We ran r2SCAN+rVV10 on BiInHf2O8 [P2] (partner: Ag(001)) and found that its work of adhesion to Ag(001) by r2SCAN+rVV10 is 1.71 J/m² and its wetting ratio with Ag(001) by r2SCAN+rVV10 is 0.67.

We ran r2SCAN+rVV10 on Li4TeO5 [I4/m] (partner: Ag(001), face: (0 0 1)) and found that its work of adhesion to Ag(001) by r2SCAN+rVV10 is 1.02 J/m².

When ZnSiTeO6 [P312] (partner: Ag(001)) is calculated with r2SCAN+rVV10, the work of adhesion to Ag(001) by r2SCAN+rVV10 is 1.08 J/m², the wetting ratio with Ag(001) by r2SCAN+rVV10 is 0.42 and the energy of the interface with Ag(001) by r2SCAN+rVV10 is 1.13 J/m².

When boron carbide [C2] (partner: Ag(001)) is calculated with r2SCAN+rVV10, the work of adhesion to Ag(001) by r2SCAN+rVV10 is 2.18 J/m², the wetting ratio with Ag(001) by r2SCAN+rVV10 is 0.86 and the energy of the interface with Ag(001) by r2SCAN+rVV10 is 2.73 J/m².

When BiScHf2O8 [P2] (partner: Ag(001)) is calculated with r2SCAN+rVV10, the work of adhesion to Ag(001) by r2SCAN+rVV10 is 1.65 J/m² and the wetting ratio with Ag(001) by r2SCAN+rVV10 is 0.65.

We ran r2SCAN+rVV10 on tetragonal STO (partner: Ag(001)) and found that its work of adhesion to Ag(001) by r2SCAN+rVV10 is 1.07 J/m².

We ran r2SCAN+rVV10 on Zn2SiO5 [Imm2] and found that its work of adhesion to Ag(001) by r2SCAN+rVV10 is 1.76 J/m², its energy of the interface with Ag(001) by r2SCAN+rVV10 is 0.69 J/m² and its wetting ratio with Ag(001) by r2SCAN+rVV10 is 0.69.

When YBiHf2O8 [P2] (partner: Ag(001)) is calculated with r2SCAN+rVV10, the work of adhesion to Ag(001) by r2SCAN+rVV10 is 1.86 J/m².